Computed values

formula & space group & method & formation energy [eV/atom] \\
\hline
BaCa$_2$LaAg$_4$ & R-3m, #166 & DFT-r2SCAN & -0.26 \\
Fr2Ni3Se4 & Fmmm & r²SCAN+rVV10 & -0.75 \\
CaNiCoF$_6$ & P4$_2$nm, #102 & r²SCAN+U & -2.93 \\
Ca$_4$AlN & Cmcm, #63 & r²SCAN+rVV10 & -0.56 \\
BaCoPuO$_5$ & C2/c, #15 & r²SCAN+U & -2.48 \\
Zr$_2$Sn & Pnma, #62 & DFT-r2SCAN & -0.53 \\
La3AuN & Ima2 & r²SCAN+rVV10 & -1.02 \\
Co$_3$Ta$_2$Se$_8$ & Pbam, #55 & DFT-r2SCAN & -0.58 \\